cubic yttrium sesquioxide, Y-site Sb, charge +1, spin 1/2, on the Y site with 6 O at a mean 2.28 Å, about C3 symmetry, nucleus: Y with 6 O at 2.23 to 2.40 Å, 3.52 Å from the atom with the most spin, mean of 3 alike by DD-PBE0 on HSE06 geometries (remark: this charge is never the stable one; the isotropic part lacks core polarization) → ⁸⁹Y Fermi contact coupling a_iso -1.89 MHz, Y-89 axial HFCC b (A∥ = a_iso + 2b) -0.16 MHz